First-principles data

We ran DFT-PBE on P substituting for Se (site 2 of 4) in WSSe in P3m1 (1 in 12) (remark: doubtful: it includes the strain energy of another functional's geometry) and found that its substitution energy is 1.20 eV.
We ran SevenNet-0 (machine-learned potential) on a carbon substitutional on nitrogen (next to 1 B) in AlB₂GaN₄ in P3m1 (1 in every 16 substituted) and found that its substitution energy is 3.02 eV.
When V substituting for Ta (next to 2 Ta and 6 W) in TaW in P2/m (1 in 16) is calculated with PET-OMat-S (machine-learned potential), the substitution energy is 0.07 eV.
We ran DFT-PBE on Ti substituting for Hf (8-fold site) in Hf5Si3N in P63/mcm (1 in 20) and found that its substitution energy is -0.33 eV.